1. (11-20) trigonal InBNSb surface in P3m1, no. 156, 5.4 Å film: r2SCAN meta-GGA work function φ 4.63 eV
2. (11-20) rhombohedral WMoC surface in R3m, no. 160, 4.5 Å film: DFT (PBE) work function φ 3.99 eV
3. (110) cubic platinum surface in Fm-3m, no. 225, 9.7 Å film: DFT (PBE) work function φ 5.25 eV [measured: work function 5.84 eV (single crystal, (110) face, field emission)]
4. (11-20) rhombohedral GaSbP6 surface in R3m, no. 160, 18.2 Å film: r2SCAN meta-GGA work function φ 4.96 eV
5. (100) tetragonal Ca2Sb surface in I4/mmm, no. 139, 7.1 Å film: DFT (PBE) work function φ 2.15 eV
6. (11-20) rhombohedral LiGeSi surface in R3m, no. 160, 11.6 Å film: r²SCAN+D3(BJ)-ATM work function φ 4.37 eV
7. (001) C49 hafnium disilicide surface, 9.1 Å film: DFT (PBEsol) work function φ 4.41 eV [measured: HfSi2 (Cmcm): work function 4.51 eV (298 K)]
8. AuCu5 in P2/m, (001) surface, 6.4 Å film: DFT (PBEsol) work function φ 4.64 eV